Computed values

Q: What does HSE06 give for a (110) thin film of SrCaMgP2 (approximately 8 Å thick, indexed in the unit cell of the ordered structure)?
A: The CBM depth below vacuum is 1.9 eV.